{"compound": "Ca3ZnAl3Ge2", "space_group": "P-62m", "method": "r2SCAN+SOC", "calculated band gap [eV]": 0.00}
{"compound": "monoclinic BaZnIn", "space_group": "C2/m, #12", "system": "neutral point defect In(i), supercell size: 24 atoms", "method": "DFT-r2SCAN", "largest shift of a host atom [Å]": 3.279}
{"compound": "tetragonal TiAl3N4(100) surface", "space_group": "I4/mmm, #139", "system": "10.3-Å-thick slab", "method": "DFT-r2SCAN", "density of states within about 0.2 eV of the Fermi level [states/eV per atom]": 0.326}
{"compound": "SnTaO3", "space_group": "C2", "system": "(100) surface, 7.7 Å film", "method": "DFT-r2SCAN", "mean distance to the nearest neighbour [Å]": 1.960, "distance between the film's outermost nuclei [Å]": 7.924, "shortest distance between two atoms [Å]": 1.727}